DFT results

We ran scalar-relativistic r2SCAN on an isolated pair of neutral Al and Ti atoms (lowest electronic state found, relative to the separate atoms) (remark: not checked against measurements) and found that its interaction energy (0.45 Å apart) is 867.9 eV, its interaction energy (0.5 Å apart) is 639.8 eV, its interaction energy (0.6 Å apart) is 376.2 eV and its interaction energy (0.7 Å apart) is 242.3 eV.

We ran r2SCAN on r2SCAN+rVV10 geometries on a Cl atom (in Cl3H3MoN2; bonded to Mo; one of 2 alike) of the adsorbed product of the step O-MoCl4* + N2H4 → O-MoCl3(NHNH2)* + HCl (earlier: MoCl5 binds at O-H and loses Cl as HCl) on low-cristobalite SiO2 (101) facet terminated by single silanols at 4.9/nm² (areal coverage of 0.61 per square nanometer) (remark: the product may have lower forms) and found that its Bader charge of Cl (ground state) is -0.50 e, its Bader charge of Cl (with the core hole, counting its charge) is 0.10 e, its adsorbate's gain of Bader electrons with the core hole (which overstates the charge transfer) is 0.17 and its range of the initial-state Cl 2p3/2 shifts over the like atoms (highest less lowest) is 0.08 eV.

When the reaction Ir(cod)(Cp)* → Ir(cyclo[CCHCHCHCH])(cod)* + H* on Ir(111) (cod: 1,5-cyclooctadiene) is calculated with optB88-vdW//rev-vdW-DF2 (remark: the same calculation in rev-vdW-DF2 missed its lab check; the barrier may be too low, as DFT didn't follow the whole path), the activation barrier from the adsorbed reactant is 0.01 eV and the energy of the transition state relative to the gas-phase reactant is -1.27 eV.

We ran ωB97M-V/SMD//B3LYP-D4 on water attack on the SiN_x model cluster Si(NH2)3-NHSiH3 in the aqueous phase with rupture of the Si–N bond (in neat water with 3 additional explicit waters, associative route) (remark: this method missed its lab check; in ωB97M-V/SMD it lies below a neighboring minimum, so is no barrier from that side) and found that its Gibbs energy of the third transition state relative to the separated reactants (H transfer, 25 °C) is 27.9 kJ/mol.

We ran a collision-limit estimate on ωB97M-V//PBE0-D3(BJ) with Lindemann falloff on the gas-phase reaction WH2Cp2 → WHCp2 + H (remark: not checked against measurements) and found that its log10 of an upper bound on the rate constant in s⁻¹ (300 °C, in 100 Pa of N2) is -10.7.

When a Cl atom (bonded to Si of the surface; one of 2 alike) of reacted Cl2 (split into 2 × Cl (on Si)) on bare Si(100), with buckled dimers (p(2×2)) (coverage 0.85 per nm²) is calculated with r2SCAN ΔSCF on r2SCAN+rVV10 geometries (remark: other products may be lower), the core-level Cl 2p3/2 binding energy (from the vacuum level of the adsorbate-free surface, calibrated to one measured line) is 203.97 eV.

When Zr substituting for In in InAs (indium monoarsenide) (1×10²⁰ cm⁻³ of defects in the +1 charge state, neglecting phonon-carrier scattering) is calculated with PBEsol (partly with r2SCAN force constants) + T-matrix and Boltzmann transport (remark: the same calculation in r2SCAN missed its lab check on dopants that give free carriers; the defect's scattering is probably a little low; the host's gap nearly or wholly closes in this functional), the lattice thermal conductivity at 200 K is 17.0 W/(m K), the lattice thermal conductivity at 400 K is 9.36 W/(m K) and the lattice thermal conductivity at 600 K is 6.30 W/(m K).

When the gas-phase reaction Si(CH3)3(NHSi(CH3)3) + Si(NH2)4 → Si(CH3)3(NHSi(NH2)3) + Si(CH3)3(NH2) (second reactant: a molecular model of an amino group; surface modeled: silicon nitride) is calculated with ωB97X-D3(BJ), the activation entropy at 298 K and 1 bar (from separated reactants, singlet path) is -197.2 J/(mol K) and the zero-point contribution to the activation enthalpy (from separated reactants, singlet path) is 2.3 kJ/mol.

We ran r2SCAN-D4//PBE0-D3(BJ) on the gas-phase reaction Hf(hmds)(OMe)3 → Hf(OMe)3 + hmds (hmds: bis(trimethylsilyl)amido) (remark: not checked against measurements) and found that its bond dissociation enthalpy at 298 K is 440.4 kJ/mol.

When a surface Al atom (bonded to 6 Ru and 3 Al, and to O of the adsorbate; level with the adsorbate-free surface's top heavy atom) beside reacted N2O (split into N2 (on Ru) and O (on Al and Ru)) on clean (110) surface of RuAl (areal coverage of 1.00 per square nanometer) is calculated with r2SCAN ΔSCF on r2SCAN+rVV10 geometries (remark: its lab check passed, but had no case like this; other products may be lower), the core-level Al 2p3/2 binding-energy shift (relative to the substrate's own line) is 0.44 eV, the initial-state part of the Al 2p3/2 shift (relative to the substrate's own line) is 0.40 eV and the final-state (screening) part of the Al 2p3/2 shift (relative to the substrate's own line) is 0.04 eV.

We ran rev-vdW-DF2 on AlCl adlayer on the Rh(111) surface (simulation cell of 1.01 nm² in the surface plane) (remark: lies above a mixture of thinner and denser layers in rev-vdW-DF2) and found that its work function (3.0 per nm²) is 6.07 eV, its mean Bader charge per adsorbate (3.0 per nm²) is 1.16 e, its work function (4.0 per nm²) is 6.17 eV, its mean Bader charge per adsorbate (4.0 per nm²) is 1.18 e, its work function (5.0 per nm²) is 6.22 eV and its mean Bader charge per adsorbate (5.0 per nm²) is 1.18 e.

We ran RPBE//rev-vdW-DF2 on the conversion of (acac)Al(CH3CH(CH2)CH3)2* to (acac)Al(CH3CH(CH2)CH3)* plus CH3CH(CH2)CH3* on RhAl(110) terminated by both Al and Rh atoms (acac: acetylacetonate) (remark: only an estimate, as no saddle converged) and found that its energy of the transition state relative to the gas-phase reactant is 1.61 eV.

We ran RPBE on a lone Mo ad-atom on Fe(110) (remark: functionals disagree on its spin) and found that its distance to the nearest Fe atom (at its lowest site) is 2.24 Å, its height above the clean surface's outermost atom (at its lowest site) is 1.61 Å, its Bader charge (at its lowest site) is 0.17 e and its magnitude of its Hirshfeld spin moment (at its lowest site) is 1.54 μB.

When the gas-phase unimolecular decomposition of the MoI4 cation to MoI3 + I⁺ is calculated with ωB97M-V//ωB97X-D3(BJ) (remark: not checked against measurements; includes a large, rough spin-orbit shift; unsure, as CCSD(T) disagrees), the dissociation energy at 0 K is 4.13 eV.

When the reaction Ta(NH3)Cl2* → Ta(NH3)Cl* + Cl* on N-terminated ε-TaN(10-11) is calculated with r2SCAN+rVV10//rev-vdW-DF2 (remark: the same calculation in rev-vdW-DF2 missed its lab check), the activation barrier from the adsorbed reactant is 0.28 eV.

We ran ωB97M-V//ωB97X-D3(BJ) on gaseous La (name: lanthanum atom) (remark: not checked against measurements; an atom's spin-orbit lowering may be too small) and found that its adiabatic ionization energy is 5.50 eV.